r²SCAN+rVV10 predicts that Sb (0001) on a ζ-Fe2N-structured Mo2C (111) substrate has a work of separation of 1.89 J/m², a contact angle θ of 0 deg and an interfacial spacing d of 1.29 Å.
r²SCAN+rVV10 predicts that Ag(111) on PbWO4(001) (scheelite structure) (remark: this method failed a lab check: a work of adhesion's change between two substrates) has a work of separation of 0.530 J/m², a work of adhesion W_ad (at most 2γ_metal) of 0.525 J/m² and a contact angle θ of 125 deg.
r²SCAN+rVV10 gives rhombohedral RbErO2 (0001) covered by hexagonal Nd (0001) (remark: this method failed a lab check: work of separation) a work of separation of 0.238 J/m².
r²SCAN+rVV10 gives orthorhombic RuB2 (001) covered by tetragonal TiAl (110), coincidence cell 4 a work of separation of 4.42 J/m², a shortest interfacial contact distance of 2.23 Å and a Φ(TiAl) − Φ(RuB2) of 0.672 eV.
r²SCAN+rVV10 predicts that P6/mmm SrPd5(10-10) on P-3m1 CaMg2As2(10-11) (remark: this method failed a lab check: work of separation) has a work of separation of 2.10 J/m².
r²SCAN+rVV10 gives Fd-3m ZnAl2S4(110) on Pn-3m Cu2O(110) a work of separation of 1.08 J/m², a shortest interfacial contact distance of 1.78 Å and an interfacial dipole of 0.932 eV.
r²SCAN+rVV10 predicts that orthorhombic BiNbO4 (010) covered by tetragonal Rb2HgO2 (110) has a work of separation of 0.463 J/m², a shortest interfacial contact distance of 2.35 Å and an interfacial dipole of -0.820 eV.
r²SCAN+rVV10 predicts that tetragonal TiAl (110) covered by tetragonal Sn (110) has a work of separation of 2.03 J/m², a shortest interfacial contact distance of 2.78 Å and a Φ(Sn) − Φ(TiAl) of 0.362 eV.
r²SCAN+rVV10 gives cubic AlP (110) covered by rhombohedral MnTiO3 (01-12) a work of separation of 1.21 J/m², a shortest interfacial contact distance of 1.75 Å and an interfacial dipole of -1.37 eV.
r²SCAN+rVV10 gives rhombohedral KNdS2 (10-14) covered by cubic BeTe (110) a work of separation of 0.465 J/m², a shortest interfacial contact distance of 2.10 Å and an interfacial dipole of 1.08 eV.
r²SCAN+rVV10 predicts that tetragonal Bi2O2Te (101) covered by tetragonal Ba4As2O (001) has a work of separation of 1.25 J/m², a shortest interfacial contact distance of 2.48 Å and an interfacial dipole of -0.647 eV.
r²SCAN+rVV10 gives rhombohedral GaGeTe (0001) covered by rhombohedral LaAlO3 (0001) a work of separation of 0.290 J/m², a shortest interfacial contact distance of 3.20 Å and an interfacial dipole of -0.111 eV.
r²SCAN+rVV10 gives P63/mmc Tc(0001) on F-43m LiZnP(110) (remark: this method failed a lab check: work of separation) a work of separation of 2.42 J/m².
r²SCAN+rVV10 predicts that orthorhombic Al2TiO5 (010) covered by cubic Ag (110) (remark: this method failed a lab check: work of separation) has a work of separation of 0.732 J/m².
r²SCAN+rVV10 gives C2/m Al2O3(100) on F-43m CuBr(100) a work of separation of 0.346 J/m², a shortest interfacial contact distance of 2.63 Å and an interfacial dipole of -0.301 eV.
r²SCAN+rVV10 gives Fm-3m Ba2MgWO6(100) on Fd-3m Si(110), fit 2 a work of separation of 1.31 J/m², a shortest interfacial contact distance of 1.71 Å and an interfacial dipole of -1.77 eV.